Formula  Space group  Theory  Result  experiment
LiZnGa  P-3m1  DFT-r2SCAN  crystal density 5.01 g cm⁻³; cohesive energy of the solid 2.17 eV/atom; density of states at the Fermi level 0.232 per eV per atom  -
CdGeCl4  P3m1, trigonal  r2SCAN+D4  crystal density 3.55 g cm⁻³  -
wurtzite zinc telluride  -  DFT (LDA)  crystal density 5.95 g cm⁻³  ZnTe (F-43m): density = 5.636 g/cm³ (300 K)
BaAlSiH  P3m1, trigonal  r2SCAN+rVV10  crystal density 3.83 g cm⁻³; cohesive energy of the solid 3.84 eV/atom  -
Ba2BiGaO6 (barium bismuth gallium oxide)  Fm-3m, cubic  DFT-r2SCAN  crystal density 7.75 g cm⁻³; E_compound − E_competing phases 5 meV per atom; cohesive energy of the solid 4.79 eV/atom  -
RbTe (rubidium telluride)  P6_3/mmc, hexagonal  DFT-PBE  crystal density 3.75 g cm⁻³; E_compound − E_competing phases 25 meV per atom; cohesive energy of the solid 2.42 eV/atom; density of states at the Fermi level 0.93 per eV per atom  -
CsTaNF3  P-62m, hexagonal  r2SCAN+rVV10  crystal density 5.96 g cm⁻³; E_compound − E_competing phases 241 meV per atom; cohesive energy of the solid 5.41 eV/atom  -
RbInBr2  Amm2  r2SCAN+rVV10  crystal density 4.31 g cm⁻³; E_compound − E_competing phases 25 meV per atom; cohesive energy of the solid 2.96 eV/atom  -
Fe-Rh-Ir compound FeRhIr4  Cmmm, orthorhombic  DFT-r2SCAN  crystal density 18.53 g cm⁻³; E_compound − E_competing phases 24 meV per atom; cohesive energy of the solid 6.50 eV/atom; density of states at the Fermi level 0.76 per eV per atom  -
KCaF3  R-3c  DFT-r2SCAN  crystal density 2.71 g cm⁻³; E_compound − E_competing phases 8 meV per atom; cohesive energy of the solid 4.82 eV/atom  KCaF3 (Pnma): density = 2.67 g/cm³ (single crystal, laser host, lightly Yb-doped)
YTeCl  P2_1/m, monoclinic  r2SCAN+D4  crystal density 3.99 g cm⁻³; E_compound − E_competing phases 87 meV per atom  -
LiY2TcH6 (lithium yttrium technetium hydride)  Fm-3m, cubic  DFT-r2SCAN  crystal density 4.93 g cm⁻³; cohesive energy of the solid 3.48 eV/atom; density of states at the Fermi level 0.256 per eV per atom  -